{"formula": "orthorhombic TaRh", "sg": "Pmma", "case": "in the MoRh lattice", "xc": "HSE06", "remark": "doubtful: differences from other cells or methods may come from unequal k-meshes, smearings or other settings", "lowest zone-center optical phonon frequency (negative if imaginary) [cm⁻¹]": 15.24}
{"formula": "tetragonal RuCuAl₄", "sg": "P4/mcc", "xc": "HSE06", "remark": "doubtful", "lowest zone-center optical phonon frequency (negative if imaginary) [cm⁻¹]": 36.59}
{"formula": "Cs3H2F", "sg": "Immm", "case": "+0.75% biaxial strain in the (001) plane", "xc": "r2SCAN", "lowest zone-center optical phonon frequency (negative if imaginary) [cm⁻¹]": 39.09, "one-third of the trace of the high-frequency dielectric tensor": 2.669, "mean long-wavelength refractive index": 1.634}
{"formula": "V5Fe", "sg": "Cmmm", "xc": "PBEsol", "lowest zone-center optical phonon frequency (negative if imaginary) [cm⁻¹]": 220.1}
{"formula": "rhombohedral NaSc₂BiO₆", "sg": "R3", "case": "pressure: 8 GPa", "xc": "PBEsol", "lowest zone-center optical phonon frequency (negative if imaginary) [cm⁻¹]": 156.6}
{"formula": "orthorhombic PbSi₅C₆", "sg": "Pmm2", "xc": "r2SCAN", "lowest zone-center optical phonon frequency (negative if imaginary) [cm⁻¹]": 112.9, "average κL at 300 K [W/(m K)]": 119.5, "lattice thermal conductivity (κxx + κyy + κzz)/3 at 300 K with one isotope per element [W/(m K)]": 128.8}
{"formula": "tetragonal Zr₄TiIn", "sg": "P4/mmm", "xc": "LDA", "lowest zone-center optical phonon frequency (negative if imaginary) [cm⁻¹]": 53.53}
{"formula": "tetragonal Ti₄Cr", "sg": "I4/m", "case": "biaxially strained by -1.5% in the (001) plane", "xc": "PBEsol", "lowest zone-center optical phonon frequency (negative if imaginary) [cm⁻¹]": 50.66}